First-principles data

transition-state theory on HSE06-D3(BJ)//r²SCAN+rVV10 with a ωB97M-V cluster correction predicts that the etch step (*Si)3SiH + Br2(g) → (*Si)2SiHBr + *SiBr (Br2 breaking the Si-Si back bond) on Si(111) with one H bonded to every outermost Si atom (1.15 nm² cell) (remark: r2SCAN+rVV10 missed its lab check on barriers; a lower path may exist) has a log10 of the gas-surface reaction rate per open site in s⁻¹ at 1 Torr and 25 °C, gas phase as the initial state of -16.0, a log10 of the gas-surface reaction rate per open site in s⁻¹ at 1 Torr and 250 °C, gas phase as the initial state of -8.2, a log10 of the gas-surface reaction rate per open site in s⁻¹ at 1 Torr and 600 °C, gas phase as the initial state of -3.9, a log10 of the first-order rate constant in s⁻¹ for reaction of the adsorbed reactant at 25 °C of -8.1 and a log10 of the first-order rate constant in s⁻¹ for reaction of the adsorbed reactant at 250 °C of 0.7.

transition-state theory on HSE06-D3(BJ)//r²SCAN+rVV10 with a ωB97M-V cluster correction predicts that the etch step (*O)2Si(CH3)2 + HF(g) → (*O)SiF(CH3)2 + *OH (HF breaking the Si-O back bond) on amorphous SiO2 with 4.1 × 10¹⁴ Si-CH3 groups/cm² (at the Si that starts bonded to O at 1.64, O at 1.65, C at 1.84 and C at 1.85 Å, whose 1.65 Å bond breaks, 1.45 nm² cell) (remark: r2SCAN+rVV10 missed its lab check on barriers; may include the release of crowding strain; one patch of a glass that a learned potential made; one site of one small amorphous model) has a log10 of the elementary-step rate per free surface site in s⁻¹ from the gas at p = 1 Torr and T = 25 °C of -15.0, a log10 of the elementary-step rate per free surface site in s⁻¹ from the gas at p = 1 Torr and T = 250 °C of -7.5, a log10 of the elementary-step rate per free surface site in s⁻¹ from the gas at p = 1 Torr and T = 600 °C of -3.5, a base-10 logarithm of the first-order rate constant in s⁻¹ for reaction of the adsorbed reactant at 25 °C of -11.6, a base-10 logarithm of the first-order rate constant in s⁻¹ for reaction of the adsorbed reactant at 250 °C of -1.7 and a base-10 logarithm of the first-order rate constant in s⁻¹ for reaction of the adsorbed reactant at 600 °C of 3.6.